Crystal & Symmetry & System & Theory & Remark & Result \\
\hline
GaAl5P5N & P3m1 & - & r²SCAN & - & hole effective mass mh* harmonically averaged over directions 0.361 m₀ \\
orthorhombic HfTi3Si4 & Pmmm & uniaxially strained by -3% along [100] & PET-MAD-S 1.6 (machine-learned potential) & - & mean atomic volume 15.1 Å³ per atom \\
trigonal ZrSnPt3Se10 & P3m1 & - & HSE06+D3(BJ) & - & calculated band-gap energy 0.00 eV \\
AuCrTe2 & Cm & - & HSE & not the ground state & largest local spin magnetic moment μ_spin 3.397 Bohr magnetons \\
tetragonal HgPb4SSe4 & I4/m & - & r²SCAN & doubtful: the gap is so narrow that the bands may be inverted & hole effective mass mh* harmonically averaged over directions 0.238 m₀ \\
Mg2Sc3MnS8 & R-3m & - & HSE12 & - & largest local spin magnetic moment μ_spin 4.127 Bohr magnetons \\
tetragonal Zr2PdCu & P4/mmm & uniaxially strained by +2% along [110] & LDA & - & density of electronic states g(E) within roughly 0.2 eV on either side of the Fermi level 1.091 states/eV per atom; ⟨vF⟩ 3.375 10⁵ m/s \\
monoclinic Mg4Hg4TeSSe6 & Cm & - & r²SCAN & - & mean atomic volume 28.2 Å³ per atom \\